crystal & symmetry & case & experiment & theory & remark & result \\
\hline
Pb3Si5 & P3m1 & - & - & DFT-r2SCAN & doubtful: it includes the strain energy of another functional's geometry & ΔH$_{f}$ 0.29 eV atom⁻¹ \\
tetrairon nitride & Pm$\bar{3}$m, cubic & - & density = 7212 kg/m³ (E2_1 cubic), a = 3.8 Å (γ' (cubic)) & DFT-PBEsol & - & density 7.850 g/cm^3; nearest-neighbor distance averaged over all atoms 1.997 Å; lattice parameter a 3.689 Å; shortest interatomic distance involving Fe 1.845 Å \\
ScCo$_{8}$Ni$_{3}$Ga$_{4}$ & R$\bar{3}$m, rhombohedral & - & - & DFT-PBE & - & V/N 11.9 A^3/atom \\
Sb$_{4}$Se$_{2}$STe$_{3}$ & Cm, monoclinic & +4.5% isotropic strain within the (010) plane & - & DFT-PBEsol & - & strain-induced change in total energy 15.54 meV per atom; mean in-plane normal stress in the tension-positive convention 1.706 GPa \\
PtCo$_{2}$Pd$_{5}$ & Pm, monoclinic & - & - & DFT-r2SCAN & - & DOS within ~0.2 eV of E$_{F}$ 0.840 states/eV per atom; spin polarisation near the Fermi level -60.93 %; largest on-site spin moment 2.196 μB \\
Hf$_{2}$W$_{3}$N$_{5}$ & I4/mmm, tetragonal & - & - & DFT (LDA) & doubtful & DOS within ~0.2 eV of E$_{F}$ 0.373 states/eV per atom \\
EuPbSeTe & R3m, rhombohedral & - & - & DFT-PBEsol & - & largest on-site spin moment 6.614 μB \\
TiPtSi2 & Pmn21 & +0.75% biaxial strain in the (001) plane & - & DFT-r2SCAN & - & DOS within ~0.2 eV of E$_{F}$ 0.403 states/eV per atom \\